First-principles data

We ran RPBE+SOC on monoclinic Sn4Ge3 (space group No. 12) (external pressure of 4 GPa) (remark: doubtful) and found that its average DOS within approximately ±0.2 eV of the Fermi level is 0.465 states/eV per atom. We ran optB86b-vdW on orthorhombic ordered W0.5Mo0.5N (space group No. 26) and found that its average DOS within approximately ±0.2 eV of the Fermi level is 0.418 states/eV per atom. When cubic cobalt monosilicide (space group No. 216) is calculated with PBEsol, the average DOS within approximately ±0.2 eV of the Fermi level is 0.490 states/eV per atom, the mean Fermi speed is 5.854 10⁵ m/s and the ΔE relative to P213 is 1119 meV per atom. We ran PBEsol on tetragonal IrCo2Pt (space group No. 119) (under biaxial strain of -1% in the (100) plane) and found that its average DOS within approximately ±0.2 eV of the Fermi level is 1.470 states/eV per atom, its mean Fermi speed is 2.783 10⁵ m/s, its spin polarisation in the vicinity of the Fermi level is -5.31 %, its largest local spin magnetic moment μ_spin is 1.375 Bohr magnetons, its strain energy per atom is 3.031 meV per atom and its average in-plane stress (tensile positive) is -3.920 GPa. We ran PBEsol on Be3CuO4 (space group Amm2) and found that its average DOS within approximately ±0.2 eV of the Fermi level is 0.319 states/eV per atom, its spin polarisation in the vicinity of the Fermi level is -70.69 % and its largest local spin magnetic moment μ_spin is 0.570 Bohr magnetons. When orthorhombic ordered Hf0.4Ti0.6N (space group No. 71) (under biaxial strain of +3% in the (010) plane) is calculated with PBEsol, the average DOS within approximately ±0.2 eV of the Fermi level is 0.385 states/eV per atom and the average in-plane stress (tensile positive) is 16.97 GPa. When Zr3Ti3Hg2 (space group R32) is calculated with vdW-DF-C09, the average DOS within approximately ±0.2 eV of the Fermi level is 0.728 states/eV per atom. We ran rVV10 on tetragonal Mo2Al (space group No. 139) (at the lattice parameters of Cr2Al) and found that its average DOS within approximately ±0.2 eV of the Fermi level is 0.979 states/eV per atom and its mean Fermi speed is 3.176 10⁵ m/s.